[DD-r2SCAN] rutile germania, Co incorporated on the Ge sublattice (Co_Ge), net magnetization 2 μB (q = -1), 3 μB (q = -2), metastable geometry for q = -1 (remark: a lower electronic state was found): transition level above valence band (-1/-2) = 3.01 eV, transition level below conduction band (-1/-2) = 1.99 eV
[PBEsol at r2SCAN's lattice] CaF2 (Fm-3m), interstitial F next to interstitial H, charge 0, C3v symmetry, local vibrational mode: the 2nd highest of 4, a bend or wag of H across its bond to F, 2-fold degenerate: harmonic wavenumber = 1152 cm-1
[rev-vdW-DF2] reaction cyclo[C(CH3)(NCH3)N(CH3)SiH2]* → SiH2C(CH3)(NCH3)2* on Ni/Si-terminated NiSi(010) (axes b < a < c) (remark: this method missed its lab check; a bond is so stretched that an adsorbate may be little more than its pieces; the barrier may be far too high, as the path may not begin at the reactant's lowest pose; only an estimate, as no saddle converged): activation barrier from the adsorbed reactant = 0.34 eV
[PBEsol on r2SCAN+rVV10 geometries] free-standing (001) slab of polar orthorhombic (Pca21) HfO2 with 4 cation layers, polarization along the c axis, (1×2) surface cell, 1 O²⁻ added to the positive side and 1 removed from the negative side per 52 Å² (remark: not checked against measurements): energy of the crystal that it was cut from relative to the bulk monoclinic (P21/c) phase = 60.0 meV per cation
[PW6B95-D3(BJ)//ωB97X-D3(BJ)] gas-phase abstraction Rh(EtCp)(CO)2 + F → Rh(cyclo[C(CH2CH2)CHCHCHCH])(CO)2 + HF (remark: the same calculation in ωB97M-V missed its lab check on transition metals' reaction enthalpies): reaction enthalpy at 298 K = -137.8 kJ/mol
[PBE0-D3(BJ) on r2SCAN+rVV10 geometries] amorphous Na2Si2O5 network, reaction Si-O + HF → Si-F + H-O of one molecule with one Si-O bond, at a typical Si–O–Si linkage of 130°, breaking bond 1.64 Å, target Si bonded to 4 O, leaving O to 2 Si (remark: a learned potential made the glass; the highest of 2 saddles): theoretical gap of the cell at Γ (at the transition state) = 5.96 eV
[DFT-PBEsol] Ru(0001) (clean), band of the umbrella of CH3 bonded to N (one mode per cell) at the reacting site after the step NMe2* → NMe* + CH3* (earlier: NMe2 is adsorbed alone), computational cell 1.0 nm² in area (remark: such values missed their lab check in r2SCAN+rVV10; the product may have lower forms): harmonic wavenumber = 1342 cm-1
[r2SCAN with half a core hole] amorphous In-Ga oxide (In:Ga = 2:1), O atom (neighbours Ga at 2.13 Å (which has 6 O), In at 2.14 Å (6 O), In at 2.18 Å (7 O), In at 2.23 Å (6 O)), defect-free, quenched sample 2, 1 eV broadening, energy scale calibrated to ZnO's measured peak (remark: not checked against measurements; a learned potential made the glass): peak cross-section of the O K-edge absorption (1st of 2 peaks) = 1.05 Mb, peak cross-section of the O K-edge absorption (2nd of 2 peaks) = 1.15 Mb
[harmonic transition-state theory on r2SCAN+rVV10//rev-vdW-DF2] reaction Ir(C2H4)2(acac)* → Ir(CH3C(O)CC(CH3)O)(C2H4)2* + H* on Ir(211) precovered with 7.7 NH per nm², 1.82 nm² cell, acac: acetylacetonate (remark: the same calculation in rev-vdW-DF2 missed its lab check on clean surfaces' barriers; the barrier may be far too high, as the path may not begin at the reactant's lowest pose; may be too fast, as any rise to the separated fragments isn't counted): log10 of the forward rate constant in s⁻¹ (200 °C) = -2.8, log10 of the forward rate constant in s⁻¹ (300 °C) = -0.3, log10 of the forward rate constant in s⁻¹ (400 °C) = 1.5, log10 of the reaction probability per collision from the gas (300 °C, if the layer doesn't block it) = -3.8
[binary-encounter-Bethe (BEB) theory on G0W0 levels//ωB97X-D3(BJ)] gaseous Al(NEt2), name: (diethylamido)aluminium (remark: this method missed its lab check): peak total electron-impact ionization cross section = 18.1 Å²
[RPBE ΔSCF on r2SCAN+rVV10 geometries] W(110) (clean surface), surface W atom (bonded to 10 W, and to Co of the adsorbate; level with the adsorbate-free surface's top heavy atom; one of 3 alike) beside the adsorbed product of the step Co(C5H5)(CO)* → Co(C5H5)* + CO* (earlier: CoCp(CO)2 dissociates at its bond to CO), θ = 0.88 nm⁻² (remark: its lab check passed, but had no case like this; the product may have lower forms): core-level W 4f7/2 binding energy (from the Fermi level, calibrated to one measured line) = 31.19 eV, core-level W 4f7/2 binding-energy shift (relative to the substrate's own line) = -0.21 eV
[r2SCAN ΔSCF] amorphous mixed oxide of indium, gallium and zinc in the atomic proportions 2:1:3, metal with a share of the trapped electrons at interstitial H (charge -1; with two electrons trapped on metals) (remark: not checked against measurements; a learned potential made the glass; without the cell's charged background, about 0.2 eV higher per unit of positive charge; some sites may ionize in a larger cell; most sites include a lasting rearrangement of the glass; most sites are probably less stable than at charge +1): core-level Ga 2p binding-energy shift (relative to its element's mean in the defect-free film, mean over 5 sites where that is Ga) = -0.40 eV, core-level Ga 2p binding-energy shift (relative to its element's mean in the defect-free film, lowest of 5 sites where that is Ga) = -0.71 eV, core-level Ga 2p binding-energy shift (relative to its element's mean in the defect-free film, highest of 5 sites where that is Ga) = -0.24 eV
[TASK on r2SCAN+rVV10 geometries] selenium-doped 2H-WS2 (P63/mmc) at a doping concentration of 2.3×10²¹ cm⁻³ (6.25% of S sites), periodically doped bulk layered solid, neutral dopants, cell held at the pristine r2SCAN+rVV10 size and shape, no spin-orbit interaction (remark: not checked against measurements): number of free carriers per dopant in the host's bands = 0.00
[binary-encounter-Bethe (BEB) theory on G0W0 levels//ωB97X-D3(BJ)] gaseous Sn(Me-amd)2, name: bis(N,N'-dimethylacetamidinato)tin (remark: this method missed its lab check): peak total electron-impact ionization cross section = 37.5 Å²
[DFT-r2SCAN] amorphous In-Ga-Zn oxide (In:Ga:Zn = 1:2:1), Ga atom (with a share of the trapped electrons; neighbours O at 1.92, 1.92 and 1.99 Å; nearest metal Zn at 2.44 Å; 1.73 Å from the defect) at an O vacancy holding one H (charge -1; as H on metal; the missing O was bonded to 2 In and 1 Ga; nearest metals Zn at 1.6 Å, Ga at 1.7 Å, In at 2.3 Å, In at 2.5 Å and In at 3.7 Å) (remark: a learned potential made the glass; metals trap two of the electrons, and in HSE06 such forms are almost never as stable as charge +1): gain of s electrons in the atom's sphere (relative to the same atom without the defect) = 0.14
[r2SCAN+rVV10] (101)-oriented alpha-cristobalite SiO2 with 4.9 Q3 Si-OH surface sites per nm², band of the O-H stretch of weakly hydrogen-bonded OH bonded to Si (the lower in wavenumber of 2 such; 4 modes per cell) at the reacting site before the step O-H* + HfCp2Cl2 → O-Hf(C5H5)2Cl* + HCl, computational cell 1.6 nm² in area (remark: not checked against measurements): infrared intensity (per cell, field normal to the surface) = 71 km/mol